Simulation summary

| crystal | space group | system | functional | remark | result |
|---|---|---|---|---|---|
| cubic Ti2Pt6B | Fm-3m | constrained to the Ti2Co6B lattice | r2SCAN meta-GGA | - | mean NN distance 2.048 Å; mean first-shell distance ⟨R⟩ for the Pt site 1.896 Å |
| CsVN2 | Fd-3m | - | HSE06 hybrid DFT | - | average volume per atom 17.7 Å³/atom |
| Sn9Si7 | P3m1 | at 6 GPa | TM | doubtful: the cell isn't fully relaxed | DOS near E_F (about ±0.4 eV) 0.173 states/eV per atom |
| rhombohedral Ga5N4Sb | R3m | - | r²SCAN+rVV10 | - | DOS near E_F (about ±0.2 eV) 0.124 states/eV per atom |
| monoclinic Ca4PtAg | C2/c | - | DFT (PBEsol) | - | formation energy per atom -0.45 eV per atom |
| monoclinic CoGe | - | - | RPA@r²SCAN | - | formation energy per atom -0.11 eV per atom |
| paraguanajuatite (Bi2Se3) | - | -0.5% uniaxial deformation along [11-20] | GFN1-xTB (tight binding) | - | strain energy 0.106 meV per atom; σ (uniaxial, tension positive) -0.265 GPa |
| trigonal Pb4Si7C | P3m1 | - | r2SCAN meta-GGA | - | DOS near E_F (about ±0.4 eV) 0.181 states/eV per atom |
| monoclinic Pb4Cd2Te5Se | C2/m | - | HSE06 hybrid DFT | - | calculated electronic band gap 0.37 eV |
| tetragonal Nb5MoSi2 | P-4m2 | - | PET-OMat-S (machine-learned potential) | without LO-TO splitting | top zone-centre optical mode 273 cm⁻¹ |
| tetragonal Ni2AuIn | P4/mmm | - | r2SCAN meta-GGA | - | average volume per atom 14.4 Å³/atom |
| Ti3Ta2NbGe4 | Amm2 | -1% biaxial strain in the (001) plane | r2SCAN meta-GGA | - | lattice constant a 3.462 Å; unit-cell parameter b 9.490 Å; cell parameter along the c axis 9.722 Å; ρ_calc 9.243 g/cm³; mean NN distance 2.566 Å; shortest Nb nearest-neighbour distance 2.622 Å |